AgZnSO4F in C2/c, on the lattice of NaZnSO4F by r2SCAN meta-GGA -> lowest Γ-point phonon frequency excluding acoustic modes (imaginary reported as negative) 12.24 cm-1
zinc mercury tin oxide ZnHgSn₂O₆ in R3 by DFT (PBEsol) -> lowest Γ-point phonon frequency excluding acoustic modes (imaginary reported as negative) 63.86 cm-1
indium gallium aluminum antimonide InGa₂AlSb₄ in I4̄ by DFT-LDA -> lowest Γ-point phonon frequency excluding acoustic modes (imaginary reported as negative) 50.26 cm-1
SrCdAsI in R3̄m, (0001) biaxial strain, ε = -2% by HSE06+D3(BJ) -> lowest Γ-point phonon frequency excluding acoustic modes (imaginary reported as negative) 32.77 cm-1
Pt-Ga compound Pt₃Ga in Pm3̄m, same cell size and shape as Pt₃Sn by HISS -> lowest Γ-point phonon frequency excluding acoustic modes (imaginary reported as negative) 72.57 cm-1
Cd6SSeTe4 in P3m1 by rVV10 -> lowest Γ-point phonon frequency excluding acoustic modes (imaginary reported as negative) -44.77 cm-1
Mg-Ru-Ga compound MgRuGa in Pmmm by optB88-vdW -> lowest Γ-point phonon frequency excluding acoustic modes (imaginary reported as negative) 141.0 cm-1
silver gallium aluminum oxide Ag₂GaAlO₄ in Pnnm by DFT (PBEsol) -> lowest Γ-point phonon frequency excluding acoustic modes (imaginary reported as negative) 42.66 cm-1